Hf at the Σ5 (310)[001] symmetric tilt grain boundary in fcc Cu, one solute atom per 0.81 nm²
functional: r2SCAN meta-GGA
remark: not checked against measurements
free-surface segregation energy from a substitutional site in bulk Cu (negative if bound) (solute at its most stable site on either fracture surface): -0.28 eV